First-principles data

DFT (LDA) run on polar orthorhombic (Pca21) ZrO2 with Gd on 12.5% of the cation sites and compensating vacancies on 3.12% of the O sites, (001) film at +2% biaxial strain, one quasi-random Zr28Gd4O62 cell (remark: not checked against measurements; a more distorted form of the stress-free polar phase is lower) finished: lattice constant a = 5.333 angstrom, b = 5.166 angstrom, lattice parameter c = 5.043 angstrom
r²SCAN+rVV10 run on rock-salt MgO with 2 Sc for Mg and 2 N for O in 16 formula units, lowest arrangement found, stress-free, space group Fmmm, pseudocubic axes a ≤ b ≤ c (remark: not checked against measurements) finished: a = 4.235 angstrom, lattice constant b = 4.249 angstrom, c = 4.249 angstrom, formula unit volume Vfu = 19.12 Å³, maximum absolute deviation of the lattice angles α, β, γ from 90° = 0.2 °
hybrid DFT (HSE06) run on vacancy-compensated Sc-doped Pca2₁ Hf0.25Zr0.75O2, Sc on 12.5% of cation sites and vacancies on 3.12% of O sites, 0 GPa, Zr21Hf7Sc4O62 quasirandom supercell, single configuration (remark: not checked against measurements; the polar phase is strongly distorted) finished: lattice constant a = 5.231 angstrom, b = 5.054 angstrom, lattice parameter c = 5.094 angstrom
r²SCAN+rVV10 run on BaZrO3 perovskite containing 1 zirconium vacancy and 2 oxygen vacancies per 8 formula units, Pm-symmetry configuration, lowest in energy of those found, stress σ = 0, pseudocubic directions with c ≥ b ≥ a (remark: not checked against measurements) finished: a = 4.168 angstrom, lattice constant b = 4.172 angstrom, c = 4.221 angstrom, formula unit volume Vfu = 73.40 Å³, ⟨B–X–B⟩ angle (B = octahedral cation, X = bridging anion) = 169.7 °, maximum absolute deviation of the lattice angles α, β, γ from 90° = 0.4 °